Calculated properties

1. CuCd3O4 (space group C2/m, monoclinic): r²SCAN+U density 7.76 g/cm³, decomposition energy (negative if stable) 61 meV atom⁻¹